Computed values

adsorbed Mo(CO) on Mo(321) with preadsorbed N at 10.8 atoms/nm², surface cell area 1.11 nm² | rev-vdW-DF2 (remark: this method missed its lab check on clean surfaces; the surface itself rearranges; the layer has a lower arrangement that the search missed; the search may have missed a lower arrangement of the layer) | formation energy relative to Mo(s), CH4(g), H2O(g) and H2(g): 0.74 eV | ΔΔE_ads vs. clean surface (positive = weaker binding): -0.09 eV
amorphous InGaZnO4 of low density (4.75 g/cm³), Zn atom (with a share of the trapped electrons; neighbours O at 1.93, 2.00 and 2.00 Å; nearest metal In at 2.49 Å; 2.43 Å from the defect) at interstitial H (charge -1; as a hydroxyl; nearest metals Zn at 2.4 Å, In at 2.7 Å, In at 2.8 Å, Zn at 2.9 Å and In at 2.9 Å) | DFT (r2SCAN) (remark: a learned potential made the glass; metals trap two of the electrons, and in HSE06 such forms are almost never as stable as charge +1; includes a lasting rearrangement of the glass) | change in s-orbital occupation in the atomic sphere relative to the same atom in the defect-free structure: 0.06
rocksalt-structured GaN with substitutional Y at a cation fraction of 50%, cell and ions relaxed to zero stress, single Ga24Y24N48 SQS cell | DFT (LDA) (remark: the same calculation in r2SCAN+rVV10 missed its lab check) | energy relative to the wurtzite phase: 209.2 meV per formula unit
amorphous phase of TiO2, one H2 molecule, transition state at a single cell's bottleneck: centre to nearest atom of the empty glass 1.83 Å, ring composition 5 Ti and 5 O, shortest guest–glass separation H···O 1.97 Å | r2SCAN+rVV10 (remark: a learned potential made the glass; for the intact gas, which may also react with the glass) | highest harmonic eigenfrequency of the guest with the glass immobilised: 4400 cm-1 | 2nd highest harmonic normal-mode frequency of the gas species with the glass network fixed: 960 cm-1 | 3rd highest harmonic frequency of the guest (host atoms fixed): 870 cm-1 | 4th highest guest harmonic frequency in the frozen-host approximation: 770 cm-1 | 5th highest guest harmonic frequency in the frozen-host approximation: 480 cm-1
amorphous 1:1:4 indium-gallium-zinc oxide, Zn atom (bonded to 3 O; to 4 O without the defect; 2.28 Å from the defect) at an O vacancy holding one H (charge +1; as H on metal; the missing O was bonded to 1 Ga and 2 Zn; nearest metals Zn at 1.9 Å, Ga at 1.9 Å, Zn at 2.3 Å, Zn at 3.5 Å and In at 3.6 Å) | DFT (r2SCAN) (remark: not checked against measurements; a learned potential made the glass; without the cell's charged background, about 0.2 eV higher per unit of positive charge; with the core hole its sign may differ) | Zn 1s XPS binding energy shift (initial-state approximation) referenced to the mean of all Zn sites in the defect-free film: 0.59 eV | defect-induced initial-state shift in the Zn 1s binding energy of the same atom: 1.02 eV
dissociation of adsorbed SiCl3OCH3 into SiCl2OCH3* and Cl* on Si-terminated TaSi2(10-12) | rev-vdW-DF2 (remark: this method missed its lab check) | intrinsic activation energy of the surface step, from the adsorbed reactant: 0.58 eV | ETS − E(gas-phase reactant): 0.06 eV
4H-SiC, tantalum-for-carbon substitution, 4H, Ta_C(k), q = +1, Ta atom relaxed off-site | DFT (PBEsol) (remark: from a small supercell, whose images affect the defect strongly) | smallest eigenvalue of the on-site force-constant matrix of Ta: 16.4 eV/Å² | intermediate principal on-site spring constant k_mid of tantalum: 35.2 eV/Å² | on-site IFC of Ta (stiffest axis): 35.7 eV/Å²
Si(100) 2×1 with each dimer OH-capped on one atom and H-capped on the other, the OH-capped atoms all on the same side of the row, etch step (*Si)2(*SiH)Si(OH) + HBr(g) → (*Si)2SiBr(OH) + *SiH2 (HBr breaking the Si-Si dimer bond), 1.18 nm² surface cell | transition-state theory on r2SCAN+rVV10 (remark: this method missed its lab check on barriers) | base-10 logarithm of the forward rate per unoccupied site in s⁻¹, from the gas at 1 Torr, 25 °C: -5.7 | base-10 logarithm of the forward rate per unoccupied site in s⁻¹, from the gas at 1 Torr, 250 °C: -2.2 | base-10 logarithm of the forward rate per unoccupied site in s⁻¹, from the gas at 1 Torr, 600 °C: -0.2 | log10 of the rate coefficient in s⁻¹ for crossing the activation barrier from the adsorbed state, 25 °C: -3.3 | log10 of the rate coefficient in s⁻¹ for crossing the activation barrier from the adsorbed state, 250 °C: 3.7 | log10 of the rate coefficient in s⁻¹ for crossing the activation barrier from the adsorbed state, 600 °C: 7.5